Simulation summary

crystal & case & method & remark & result \\
\hline
bare tungsten(110) & reaction HfCp(NMe2)3 → Hf(C5H5)(NMe2)2* + NMe2* (HfCp(NMe2)3 = (cyclopentadienyl)tris(dimethylamido)hafnium) at a full inhibitor layer of 1-octanethiol (bound by OctSH → C8H17S* + ½ H2; 6.1 per nm²), less one molecule per cell,, 1.48 nm² cell, gas at 10 Pa & transition-state theory on rev-vdW-DF2//r2SCAN+rVV10 & not checked against measurements; from a constrained structure, not a true saddle; the inhibitors move aside, over an unknown barrier; with estimated vibrations & log10 of the first-order rate constant for reaction of the adsorbed species, in s⁻¹, at 250 °C -79.4 \\
amorphous HfO$_{2}$ surface with an OH density of 6.7 nm⁻² & reaction [C2H3O2]* + HfCp(OMe)3 → OMe* + [C2H3O2]Hf(C5H5)(OMe)2* (HfCp(OMe)3 = (cyclopentadienyl)trimethoxohafnium) at a full inhibitor layer of acetic acid (bound by AcOH + OH* → C2H3O2* + H2O; 6.7 per nm²), less one molecule per cell,, 1.19 nm² cell & ωB97M-V//r2SCAN+rVV10 & not checked against measurements; a higher saddle may lie on the way; an unconfirmed saddle; one patch of a glass that a learned potential made & TS energy relative to separated reactants 0.13 eV; reaction barrier from the adsorbed state 1.19 eV \\
hydroxylated m-ZrO$_{2}$(-111) with 4.5 × 10¹⁴ bridging OH/cm² & reaction [C2H5O]* + MoCl5 → Cl* + [C2H5O]MoCl4 at a full inhibitor layer of ethanol (bound by EtOH + OH* → C2H5O* + H2O; 4.5 per nm²), less one molecule per cell,, 1.33 nm² cell & r2SCAN+rVV10 & not checked against measurements & reaction energy to the fully separated products, referenced to the separated reactants -0.86 eV \\
bare molybdenum(110) & MoCl5 adsorbed on a full inhibitor layer of octylphosphonic acid (bound by OctPO3H2 → PC8H18O3* + ½ H2; 5.9 per nm²), less one molecule per cell,, 1.54 nm² cell, gas at 10 Pa & transition-state theory on r2SCAN+rVV10 & not checked against measurements; each molecule is taken to wait as the bound ion; the adsorbed precursor is ionized, so this holds only at about one per cell; the reference layer relaxed to a lower form; with estimated vibrations & log10 θ$_{eq}$ of the intact molecule at 400 °C, neglecting reactions -1.8 \\
amorphous SiO$_{2}$ surface with an OH density of 4.1 nm⁻² & reaction O-[C3H9Si]* + Ir(MeCp)(chd) → O-Ir(chd)* + [C3H9Si]MeCp (Ir(MeCp)(chd) = (1,3-cyclohexadiene)(methylcyclopentadienyl)iridium) at a full inhibitor layer of (dimethylamino)trimethylsilane (bound by SiMe3(NMe2) + H* → SiC3H9* + C2H7N; 2.8 per nm²), 1.45 nm² cell & HSE06-D3(BJ)//r2SCAN+rVV10 & not checked against measurements; from a constrained structure, not a true saddle; one patch of a glass that a learned potential made; the slab has a lower form & TS energy relative to separated reactants 4.01 eV; reaction barrier from the adsorbed state 4.69 eV \\
bare TiN(100) & reaction [C4H9S]* + Ru(EtCp)(NC4H4) → EtCp* + [C4H9S]Ru(NC4H4) (Ru(EtCp)(NC4H4) = (ethylcyclopentadienyl)(pyrrolyl)ruthenium) at a full inhibitor layer of butanethiol (bound by BuSH → C4H9S* + ½ H2; 5.6 per nm²), 1.78 nm² cell & rev-vdW-DF2//r2SCAN+rVV10 & not checked against measurements; from a constrained structure, not a true saddle; the reference layer relaxed to a lower form & TS energy relative to separated reactants 8.40 eV \\
amorphous MoO3 with 4.1 OH per nm² (a model of molybdenum's native oxide), carrying the product of Ru(PhEt)(Et-chd) → Ru(PhEt)* + Et-chd & reaction Ru(PhEt)* + H2 → RuH(PhEt·H)*, 1.46 nm² cell, gas at 10 Pa & transition-state theory on HSE06-D3(BJ)//r2SCAN+rVV10 & not checked against measurements; a lower path may exist; a structure isn't fully relaxed; an approximate top, which may be no true saddle; includes a rearrangement of the surface; its electronic state is in doubt; one patch of a glass that a learned potential made; the precursor's own reaction is doubtful; the product can fall back, so it assumes a further step that takes 1 s; with estimated vibrations & log10(r$_{net}$ / s⁻¹) per site at 150 °C, competing reactions neglected -6.9; log10(r$_{net}$ / s⁻¹) per site at 250 °C, competing reactions neglected -7.6; log10(r$_{net}$ / s⁻¹) per site at 350 °C, competing reactions neglected -8.1; log10(r$_{net}$ / s⁻¹) per site at 450 °C, competing reactions neglected -8.4 \\
amorphous Al2O3 with 7.2 OH per nm² & diethylzinc adsorbed on a full inhibitor layer of (dimethylamino)trimethylsilane (bound by SiMe3(NMe2) + H* → SiC3H9* + C2H7N; 2.7 per nm²), less one molecule per cell,, 1.11 nm² cell, gas at 10 Pa & transition-state theory on HSE06-D3(BJ)//r2SCAN+rVV10 & not checked against measurements; one patch of a glass that a learned potential made; the slab has a lower form; with estimated vibrations & log10 θ$_{eq}$ of the intact molecule at 250 °C, neglecting reactions -2.4 \\